We ran ωB97X-D3(BJ) on gaseous SiF2(OSiH3)⁺ (singlet, cation of: difluoro(siloxo)silicon) and found that its q_Hirshfeld(central Si) is 1.03 e, its Hirshfeld partial charge on each fluorine atom is -0.08 e and its Hirshfeld charge on the siloxo ligand is 0.14 e.
We ran scalar-relativistic r²SCAN on an isolated pair of neutral Ca and In atoms (lowest electronic state found) and found that its highest occupied orbital eigenvalue ε_H at 0.6 Å is -3.04 eV, its highest occupied orbital eigenvalue ε_H at 0.7 Å is -3.67 eV, its highest occupied orbital eigenvalue ε_H at 0.8 Å is -3.21 eV, its highest occupied orbital eigenvalue ε_H at 0.9 Å is -2.84 eV, its highest occupied orbital eigenvalue ε_H at 1 Å is -2.74 eV and its highest occupied orbital eigenvalue ε_H at 1.1 Å is -2.65 eV.
When the reaction chd* → cyclo[CH2CHCHCHCHCH]* + H* on Ru(0001) precovered with 1.9 (EtCp) per nm² (1.59 nm² cell, chd: 1,3-cyclohexadiene) is calculated with r²SCAN+rVV10//rev-vdW-DF2 (remark: the same calculation in rev-vdW-DF2 missed its lab check on clean surfaces' barriers), the activation energy from the adsorbed reactant is 0.25 eV.
We ran PBEsol + Boltzmann transport with a constant relaxation time on FeB-type hafnium monosilicide (space group Pnma) (r²SCAN geometry, b < c < a setting) (remark: the same calculation in r2SCAN missed its lab check on Hall coefficients for a constant mean free path) and found that its ordinary Hall effect (OHE) coefficient in a weak a-axis magnetic field at 295 K (negative for electrons) is -14.3 ×10⁻¹⁰ m³/C, its ordinary Hall coefficient R_0 at 295 K in a weak field parallel to b (negative for electron-like carriers) is -24.0 ×10⁻¹⁰ m³/C, its low-field ordinary Hall coefficient R_H at 295 K for B ∥ c is -10.7 ×10⁻¹⁰ m³/C and its direction-averaged ordinary low-field Hall coefficient R_H at 295 K (negative for electrons) is -16.3 ×10⁻¹⁰ m³/C.
When the gas-phase ion-pair formation e⁻ + Ta(NtBu)Cl → Ta(NtBu)⁺ + Cl⁻ + e⁻ is calculated with PBE0-D3(BJ)//ωB97X-D3(BJ) (remark: not checked against measurements; a ground state's spin is unsure), the E_th (thermochemical, 0 K) is 7.84 eV.
We ran HSE06 ΔSCF on r²SCAN+rVV10 geometries on a surface O atom (bonded to H and Ga, and to Hf of the adsorbate; 0.7 Å below the adsorbate-free surface's top heavy atom) beside intact adsorbed HfCp(NMe2)3 on a-InGaZnO4 (6.9 OH/nm²) (areal coverage of 0.86 per square nanometer) (remark: its lab check passed, but had no case like this; one small patch, and a learned potential made the glass; the surface is metastable, as it has a lower form) and found that its O 1s core-level binding energy (CLBE, from the surface's pre-adsorption vacuum level, aligned to one measured peak) is 536.55 eV and its E_B(O 1s) − E_B(substrate O 1s) is 2.01 eV.
When an O atom (of a hydroxyl; neighbours Zn at 2.09 Å (which has 5 O), In at 2.18 Å (6 O), In at 2.34 Å (6 O); H at 0.994 Å; 0.99 Å from the defect) at interstitial H (charge +1; as a hydroxyl; nearest metals Zn at 2.3 Å, In at 2.6 Å, In at 2.6 Å, Zn at 2.6 Å and In at 3.0 Å) in amorphous InGaZnO_x (In/Ga/Zn molar ratio 4/2/3) (broadening of 1 eV, energy axis shifted so the ZnO peak matches experiment) is calculated with LAK with a full core hole on r²SCAN geometries (remark: not checked against measurements; a learned potential made the glass; the structure isn't a minimum in HSE06; includes a lasting rearrangement of the glass), the maximum cross-section σ_max of the 1st of 2 O K-edge absorption peaks is 1.01 Mb and the O K-edge absorption cross section at the 2nd of 2 peaks is 1.14 Mb.
We ran transition-state theory on rev-vdW-DF2//r²SCAN+rVV10 on the reaction AlMe2(OiPr) → AlMe2* + OiPr* (AlMe2(OiPr) = isopropoxodimethylaluminium) on pristine Mo(110) (surface cell area 1.12 nm², p = 10 Pa) (remark: this method missed its lab check on sticking probabilities; a lower path may exist; other bonds change too; with estimated vibrations) and found that its log10 of the rate constant from the adsorbed state in s⁻¹ at 250 °C is 7.6.
We ran scalar-relativistic LDA on the Ca–Cs pair (neutral atoms, isolated) (lowest state found, E(AB) − E(A) − E(B)) (remark: not checked against measurements) and found that its interaction energy at a separation of 0.25 Å is 11113.2 eV, its interaction energy at a separation of 0.3 Å is 7174.8 eV, its interaction energy at a separation of 0.35 Å is 4845.7 eV, its interaction energy at a separation of 0.4 Å is 3412.3 eV, its interaction energy at a separation of 0.45 Å is 2487.1 eV and its interaction energy at a separation of 0.5 Å is 1853.8 eV.
We ran ωB97M-V//ωB97X-D3(BJ) on gaseous ZrOI2 (name: diiodooxozirconium) and found that its cation relaxation energy (E_relaxed − E_neutral geometry) is -0.80 eV and its ΔE for anion relaxation from the neutral equilibrium structure is -0.21 eV.
When thermal ALD of IrAl on Al/Ir-terminated IrAl(110) from Ir(acac)3, then AlH(CH3)2 (doses: 10 Pa for 2 s then 100 Pa for 10 s, with 5 s purges, acac: acetylacetonate) is calculated with a mean-field microkinetic model on r²SCAN+rVV10//rev-vdW-DF2 (worse than guessing on published processes) (remark: this model missed its lab check; the model has no sink for the precursor's carbon, so any that stays limits growth; no growth of IrAl, with solid Al2O3 favoured; that may be false, as this functional puts deposition too far uphill), the net Al atom uptake per ALD cycle at 100 °C is 0.00 atoms/nm² and the net Ir atom uptake per ALD cycle at 100 °C is 0.00 atoms/nm².
When a vacancy of C next to a vacancy of Si in 3C-SiC (space group F-43m) (in its lowest form at each charge) is calculated with HSE06 (remark: not checked against measurements), the ΔE_form at ε_vol = -1.5% (hydrostatic), q = +1, E_F at VBM is -3 meV, the ΔE_form at ε_vol = +1.5% (hydrostatic), q = +1, E_F at VBM is -19 meV, the ΔE_f at -2% biaxial strain in the (001) plane, lowest-energy defect orientation, q = +1, E_F = E_VBM is -37 meV, the ΔE_f at +2% biaxial strain in the (001) plane, lowest-energy defect orientation, q = +1, E_F = E_VBM is 19 meV, the strain-induced shift in formation energy for the lowest-energy defect orientation, uniaxial stress along [110], -1% strain, q = +1, E_F = E_VBM is 9 meV and the strain-induced shift in formation energy for the lowest-energy defect orientation, uniaxial stress along [110], +1% strain, q = +1, E_F = E_VBM is -4 meV.